Relaxed structures from a DFT study of these cases:
- gaseous AlF2Cl
- the reaction Al* + F* + HCl(g) → AlCl* + HF(g) at a top Al atom (originally bonded to 3 F and 3 O) on fluorinated α-Al2O3(0001), with 10.2 F per nm²
- the reaction AlCl* + 2 F* → Al vacancy + AlF2Cl(g) at a top Al atom (originally bonded to 3 F and 3 O) on fluorinated α-Al2O3(0001), with 10.2 F per nm²
- the reaction Al* + 3 F* → Al vacancy + AlF3(g) at a top Al atom (originally bonded to 3 F and 3 O) on fluorinated α-Al2O3(0001), with 10.2 F per nm²
- the reaction Al* + 3 F* + HCl(g) → Al vacancy + AlF2Cl(g) + HF(g) at a top Al atom (originally bonded to 3 F and 3 O) on fluorinated α-Al2O3(0001), with 10.2 F per nm²
- the reaction Al* + F* + SiCl4(g) → AlCl* + SiFCl3(g) at a top Al atom (originally bonded to 3 F and 3 O) on fluorinated α-Al2O3(0001), with 10.2 F per nm²
- the reaction Al* + 3 F* + SiCl4(g) → Al vacancy + AlF2Cl(g) + SiFCl3(g) at a top Al atom (originally bonded to 3 F and 3 O) on fluorinated α-Al2O3(0001), with 10.2 F per nm²
- a top Al atom (originally bonded to 3 F and 3 O) carrying 1 Cl (the surface has 1 F fewer) on fluorinated α-Al2O3(0001), with 10.2 F per nm²

They can include metastable forms and reference structures, such as a clean host or a free molecule. Learned potentials proposed many of the starting structures, and made any amorphous part.

A slab (Al56ClF27O70), relaxed in r2SCAN+rVV10 with the first 42 atoms held:
154
Lattice="12.5758 0 0 -6.2879 10.891 0 0 0 30" pbc="T T F"
F 8.126 1.446 6.001
F 3.639 3.002 6.001
F -0.848 4.56 6
F 7.23 6.113 6.001
F 2.74 7.672 6
F -1.755 9.225 6
F 6.331 10.783 6
Al 0.031 0.167 7.603
Al 8.114 1.724 7.604
Al 3.624 3.28 7.603
Al -0.867 4.836 7.604
Al 7.217 6.391 7.604
Al 2.726 7.947 7.604
Al -1.766 9.503 7.603
F 8.436 0.029 8.319
F 3.944 1.584 8.319
F -0.547 3.14 8.318
F 7.538 4.697 8.318
F 3.046 6.253 8.318
F -1.445 7.808 8.318
F 6.639 9.364 8.318
O 11.106 0.622 8.385
O 1.325 1.072 8.357
O 6.614 2.178 8.385
O 9.409 2.628 8.357
O 2.123 3.734 8.385
O 4.918 4.184 8.357
O -2.368 5.29 8.385
O 0.427 5.74 8.357
O 5.716 6.846 8.385
O -4.065 7.295 8.357
O 1.225 8.402 8.385
O 4.02 8.852 8.357
O -3.267 9.957 8.384
O -0.472 10.407 8.357
Al 5.508 1.033 9.221
Al 1.017 2.589 9.221
Al 9.102 4.145 9.221
Al 4.61 5.701 9.221
Al 0.118 7.257 9.221
Al -4.372 8.813 9.221
Al 3.712 10.369 9.221
Al 2.668 0.476 9.543
Al 10.75 2.029 9.537
Al 6.246 3.581 9.548
Al 1.769 5.135 9.546
Al -2.728 6.693 9.539
Al 5.358 8.246 9.541
Al 0.869 9.807 9.537
O 4.298 0.106 10.47
O 6.817 0.517 10.486
O 9.612 0.905 10.47
O -0.206 1.671 10.459
O 2.323 2.083 10.49
O 5.12 2.451 10.478
O 7.876 3.232 10.462
O 10.408 3.648 10.487
O 0.629 4.012 10.471
O 3.386 4.78 10.464
O 5.919 5.195 10.48
O 8.712 5.572 10.479
O -1.109 6.336 10.466
O 1.422 6.754 10.484
O 4.222 7.124 10.467
O 6.991 7.886 10.47
O -3.065 8.302 10.489
O -0.267 8.685 10.47
O 2.497 9.441 10.466
O 5.02 9.862 10.484
O -4.753 10.236 10.465
Al 0.028 0.017 11.28
Al 8.081 1.574 11.286
Al 3.604 3.124 11.336
Al -0.88 4.682 11.293
Al 7.184 6.228 11.305
Al 2.715 7.777 11.299
Al -1.781 9.35 11.284
Al 0.903 2.602 11.833
Al 8.948 4.176 11.812
Al 4.46 5.689 11.827
Al 0.003 7.249 11.807
Al -4.491 8.799 11.819
Al 3.59 10.351 11.796
Al 5.372 1.046 11.851
O 8.388 0.139 12.65
O 11.181 0.5 12.613
O 1.071 0.953 12.645
O 6.693 2.039 12.644
O 9.183 2.524 12.607
O 4.696 4.056 12.619
O 0.195 5.608 12.619
O 5.768 6.735 12.617
O -1.498 7.927 12.642
O 1.284 8.299 12.623
O 3.8 8.705 12.642
O 6.571 9.467 12.623
O -3.194 9.847 12.613
O 3.855 1.668 12.66
O -0.632 3.227 12.658
O 2.188 3.609 12.65
O 7.456 4.805 12.691
O -2.331 5.157 12.689
O 2.955 6.36 12.664
O 8.311 7.136 12.664
O -0.676 10.284 12.699
Al 10.756 2.079 13.43
Al 0.959 9.884 13.531
Al 2.674 0.548 13.563
Al 6.247 3.652 13.637
Al -2.626 6.816 13.57
Al 5.436 8.332 13.558
Al 1.815 5.2 13.657
Al 8.048 1.583 13.89
Al -0.922 4.679 13.897
Al 7.07 6.239 13.898
Al 2.599 7.78 13.896
Al -1.877 9.335 13.876
Al 6.211 10.845 13.884
Al 3.504 3.092 13.966
F 6.995 0.389 14.702
F 5.078 2.725 14.717
F 0.587 4.28 14.728
O 1.473 6.694 14.746
O 6.788 7.779 14.725
O -3.008 8.228 14.714
O 5.051 9.729 14.69
F -2.25 10.808 14.724
O 9.647 1.176 14.799
O 2.445 1.931 14.775
O 7.642 3.08 14.752
O 10.54 3.488 14.783
O 3.189 4.654 14.774
O 5.983 5.132 14.764
O -1.329 6.196 14.767
F 4.154 7.243 14.813
F -0.331 8.833 14.809
O 2.28 9.326 14.768
O -4.837 10.512 14.866
O -0.413 1.426 14.976
F 8.627 5.63 15.012
Al 3.57 10.346 15.34
Al 8.934 3.95 15.42
Al 4.472 5.541 15.53
Al -0.031 7.109 15.517
Al -4.532 8.792 15.455
Al 1.229 1.28 15.808
Al 10.852 2.121 16.138
F 9.368 3.131 16.878
F -0.59 2.84 17.12
F 4.465 5.805 17.143
F -0.07 7.378 17.126
F -4.514 8.752 17.094
Cl 10.309 0.163 17.377
F 1.397 1.01 17.405

A slab (Al56ClF27O70), relaxed in r2SCAN+rVV10 with the first 42 atoms held:
154
Lattice="12.5758 0 0 -6.2879 10.891 0 0 0 30" pbc="T T F"
F 8.126 1.446 6.001
F 3.639 3.002 6.001
F -0.848 4.56 6
F 7.23 6.113 6.001
F 2.74 7.672 6
F -1.755 9.225 6
F 6.331 10.783 6
Al 0.031 0.167 7.603
Al 8.114 1.724 7.604
Al 3.624 3.28 7.603
Al -0.867 4.836 7.604
Al 7.217 6.391 7.604
Al 2.726 7.947 7.604
Al -1.766 9.503 7.603
F 8.436 0.029 8.319
F 3.944 1.584 8.319
F -0.547 3.14 8.318
F 7.538 4.697 8.318
F 3.046 6.253 8.318
F -1.445 7.808 8.318
F 6.639 9.364 8.318
O 11.106 0.622 8.385
O 1.325 1.072 8.357
O 6.614 2.178 8.385
O 9.409 2.628 8.357
O 2.123 3.734 8.385
O 4.918 4.184 8.357
O -2.368 5.29 8.385
O 0.427 5.74 8.357
O 5.716 6.846 8.385
O -4.065 7.295 8.357
O 1.225 8.402 8.385
O 4.02 8.852 8.357
O -3.267 9.957 8.384
O -0.472 10.407 8.357
Al 5.508 1.033 9.221
Al 1.017 2.589 9.221
Al 9.102 4.145 9.221
Al 4.61 5.701 9.221
Al 0.118 7.257 9.221
Al -4.372 8.813 9.221
Al 3.712 10.369 9.221
Al 2.673 0.477 9.539
Al 10.748 2.034 9.533
Al 6.251 3.583 9.549
Al -2.727 6.692 9.542
Al 5.359 8.243 9.536
Al 0.866 9.806 9.54
Al 1.764 5.134 9.551
O 4.299 0.108 10.474
O 6.815 0.522 10.494
O 9.611 0.902 10.463
O -0.202 1.673 10.457
O 2.326 2.084 10.492
O 5.125 2.452 10.482
O 7.878 3.228 10.459
O 10.414 3.644 10.484
O 0.625 4.012 10.483
O 3.385 4.778 10.468
O 5.915 5.197 10.476
O 8.715 5.572 10.475
O -1.108 6.338 10.472
O 1.418 6.752 10.487
O 4.22 7.123 10.467
O 6.989 7.889 10.459
O -3.062 8.309 10.485
O -0.267 8.686 10.478
O 2.494 9.437 10.464
O 5.02 9.855 10.473
O -4.75 10.24 10.461
Al 0.024 0.015 11.246
Al 8.089 1.577 11.29
Al 3.61 3.128 11.331
Al -0.892 4.687 11.32
Al 7.187 6.228 11.305
Al 2.711 7.769 11.296
Al -1.779 9.349 11.29
Al 0.902 2.611 11.83
Al 8.947 4.183 11.821
Al 4.468 5.688 11.83
Al -0.013 7.242 11.827
Al -4.482 8.793 11.806
Al 3.579 10.344 11.783
Al 5.389 1.053 11.853
O 8.385 0.139 12.638
O 11.185 0.487 12.57
O 1.085 0.955 12.646
O 9.189 2.53 12.602
O 4.701 4.057 12.631
O 0.2 5.601 12.64
O 5.772 6.735 12.618
O 8.306 7.157 12.633
O 1.278 8.3 12.632
O 3.797 8.705 12.642
O 6.58 9.459 12.611
O -3.201 9.854 12.621
O 3.87 1.676 12.666
O 6.703 2.052 12.666
O -0.634 3.224 12.678
O 2.191 3.602 12.663
O 7.438 4.805 12.654
O -2.304 5.14 12.679
O 2.955 6.357 12.664
O -1.518 7.918 12.666
O -0.679 10.287 12.708
Al 10.754 2.07 13.399
Al 2.702 0.559 13.54
Al 5.443 8.31 13.545
Al 0.961 9.898 13.528
Al -2.671 6.78 13.629
Al 6.296 3.674 13.672
Al 1.807 5.198 13.66
Al 6.204 10.817 13.814
Al 8.054 1.628 13.906
Al -0.959 4.66 13.949
Al 7.116 6.241 13.9
Al 2.596 7.771 13.89
Al -1.882 9.322 13.881
Al 3.547 3.123 13.951
F 7.014 0.4 14.707
O 9.646 1.126 14.717
F 5.103 2.739 14.733
F 8.706 5.7 14.696
O 6.799 7.79 14.729
O -3.023 8.255 14.746
O 5.073 9.716 14.669
F -2.264 10.809 14.724
O -0.468 1.451 14.822
O 2.486 1.952 14.796
O 7.716 3.119 14.798
F 0.584 4.257 14.754
O 3.198 4.662 14.781
O 6.001 5.153 14.765
O -1.313 6.205 14.785
O 1.481 6.688 14.754
F 4.162 7.252 14.803
F -0.333 8.843 14.825
O 2.279 9.312 14.785
O 10.541 3.485 14.935
O -4.881 10.576 14.908
Al 3.588 10.321 15.284
Al 4.489 5.557 15.526
Al -0.021 7.121 15.518
Al -4.546 8.812 15.471
Al 1.137 1.373 15.641
Al 8.905 3.984 15.755
Al 10.781 1.915 16.037
F 10.448 0.204 16.777
F 9.512 2.64 16.967
F 8.586 4.976 17.032
F 4.42 5.847 17.134
F -0.02 7.38 17.132
F -4.574 9.031 17.104
Cl 0.185 2.091 17.475

A slab (Al56ClF27O70), relaxed in r2SCAN+rVV10 with the first 42 atoms held:
154
Lattice="12.5758 0 0 -6.2879 10.891 0 0 0 30" pbc="T T F"
F 8.126 1.446 6.001
F 3.639 3.002 6.001
F -0.848 4.56 6
F 7.23 6.113 6.001
F 2.74 7.672 6
F -1.755 9.225 6
F 6.331 10.783 6
Al 0.031 0.167 7.603
Al 8.114 1.724 7.604
Al 3.624 3.28 7.603
Al -0.867 4.836 7.604
Al 7.217 6.391 7.604
Al 2.726 7.947 7.604
Al -1.766 9.503 7.603
F 8.436 0.029 8.319
F 3.944 1.584 8.319
F -0.547 3.14 8.318
F 7.538 4.697 8.318
F 3.046 6.253 8.318
F -1.445 7.808 8.318
F 6.639 9.364 8.318
O 11.106 0.622 8.385
O 1.325 1.072 8.357
O 6.614 2.178 8.385
O 9.409 2.628 8.357
O 2.123 3.734 8.385
O 4.918 4.184 8.357
O -2.368 5.29 8.385
O 0.427 5.74 8.357
O 5.716 6.846 8.385
O -4.065 7.295 8.357
O 1.225 8.402 8.385
O 4.02 8.852 8.357
O -3.267 9.957 8.384
O -0.472 10.407 8.357
Al 5.508 1.033 9.221
Al 1.017 2.589 9.221
Al 9.102 4.145 9.221
Al 4.61 5.701 9.221
Al 0.118 7.257 9.221
Al -4.372 8.813 9.221
Al 3.712 10.369 9.221
Al 2.668 0.476 9.543
Al 10.75 2.029 9.537
Al 6.246 3.581 9.548
Al 1.769 5.135 9.546
Al -2.728 6.693 9.539
Al 5.358 8.246 9.541
Al 0.869 9.807 9.537
O 4.298 0.106 10.47
O 6.817 0.517 10.486
O 9.612 0.905 10.47
O -0.206 1.671 10.459
O 2.323 2.083 10.49
O 5.12 2.451 10.478
O 7.876 3.232 10.462
O 10.408 3.648 10.487
O 0.629 4.012 10.471
O 3.386 4.78 10.464
O 5.919 5.195 10.48
O 8.712 5.572 10.479
O -1.109 6.336 10.466
O 1.422 6.754 10.484
O 4.222 7.124 10.467
O 6.991 7.886 10.47
O -3.065 8.302 10.489
O -0.267 8.685 10.47
O 2.497 9.441 10.466
O 5.02 9.862 10.484
O -4.753 10.236 10.465
Al 0.028 0.017 11.28
Al 8.081 1.574 11.286
Al 3.604 3.124 11.336
Al -0.88 4.682 11.293
Al 7.184 6.228 11.305
Al 2.715 7.777 11.299
Al -1.781 9.35 11.284
Al 0.903 2.602 11.833
Al 8.948 4.176 11.812
Al 4.46 5.689 11.827
Al 0.003 7.249 11.807
Al -4.491 8.799 11.819
Al 3.59 10.351 11.796
Al 5.372 1.046 11.851
O 8.388 0.139 12.65
O 11.181 0.5 12.613
O 1.071 0.953 12.645
O 6.693 2.039 12.644
O 9.183 2.524 12.607
O 4.696 4.056 12.619
O 0.195 5.608 12.619
O 5.768 6.735 12.617
O -1.498 7.927 12.642
O 1.284 8.299 12.623
O 3.8 8.705 12.642
O 6.571 9.467 12.623
O -3.194 9.847 12.613
O 3.855 1.668 12.66
O -0.632 3.227 12.658
O 2.188 3.609 12.65
O 7.456 4.805 12.691
O -2.331 5.157 12.689
O 2.955 6.36 12.664
O 8.311 7.136 12.664
O -0.676 10.284 12.699
Al 10.756 2.079 13.43
Al 0.959 9.884 13.531
Al 2.674 0.548 13.563
Al 6.247 3.652 13.637
Al -2.626 6.816 13.57
Al 5.436 8.332 13.558
Al 1.815 5.2 13.657
Al 8.048 1.583 13.89
Al -0.922 4.679 13.897
Al 7.07 6.239 13.898
Al 2.599 7.78 13.896
Al -1.877 9.335 13.876
Al 6.211 10.845 13.884
Al 3.504 3.092 13.966
F 6.995 0.389 14.702
F 5.078 2.725 14.717
F 0.587 4.28 14.728
O 1.473 6.694 14.746
O 6.788 7.779 14.725
O -3.008 8.228 14.714
O 5.051 9.729 14.69
F -2.25 10.808 14.724
O 9.647 1.176 14.799
O 2.445 1.931 14.775
O 7.642 3.08 14.752
O 10.54 3.488 14.783
O 3.189 4.654 14.774
O 5.983 5.132 14.764
O -1.329 6.196 14.767
F 4.154 7.243 14.813
F -0.331 8.833 14.809
O 2.28 9.326 14.768
O -4.837 10.512 14.866
O -0.413 1.426 14.975
F 8.627 5.63 15.012
Al 3.57 10.346 15.34
Al 8.934 3.95 15.42
Al 4.472 5.541 15.53
Al -0.031 7.109 15.517
Al -4.532 8.792 15.455
Al 1.228 1.28 15.808
Al 10.852 2.121 16.138
F 9.369 3.131 16.878
F -0.589 2.84 17.12
F 4.465 5.805 17.143
F -0.07 7.377 17.126
F -4.514 8.752 17.094
Cl 10.309 0.163 17.377
F 1.397 1.01 17.405
